DFT results

| Formula | Symmetry | Case | Method | Tensile surface stress averaged over directions [N/m] |
|---|---|---|---|---|
| Pd5SbAs | P4/mmm | (100) surface, ending in half a plane of Pd2Sb over Pd3As | r²SCAN | 0.3 |